Q: What does HSE give for NbTi3C3N (Amm2) (remark: doubtful: it includes the strain energy of another functional's geometry)?
A: The energy of formation is -1.16 eV/atom.

Task: estimate the rSCAN result for SrAgSi3 (I4mm).
Answer: density of states within about 0.2 eV of the Fermi level 0.212 states/eV per atom